When an In atom (in C2H6In; bonded to 2 C, and to 2 O of the surface) of the adsorbed product of the step O-H* + InMe3 → O-InMe2* + CH4 on AlN(10-10), with one OH on each top Al and one H on each top N (coverage 1.08 per nm²) is calculated with r2SCAN ΔSCF on r2SCAN+rVV10 geometries (remark: not checked against measurements; the surface is metastable, as it has a lower form; the product may have lower forms), the ΔBE(In 3d5/2) vs. In bonded to 3 C in InMe3(g) is -1.24 eV, the In 3d5/2 initial-state shift vs. In bonded to 3 C in gas-phase InMe3 is -0.29 eV and the core-hole screening contribution to the In 3d5/2 BE shift, referenced to In bonded to 3 C in gaseous TMI is -0.95 eV.
We ran PBEsol ΔSCF on r2SCAN+rVV10 geometries on a surface In atom (bonded to 3 P, and to O of the adsorbate; 0.5 Å below the adsorbate-free surface's top heavy atom) beside intact adsorbed H2O on bare InP(110) surface (at a coverage of 0.68/nm²) (remark: its lab check passed, but had no case like this) and found that its In 3d5/2 binding energy shift relative to the substrate peak is 0.13 eV.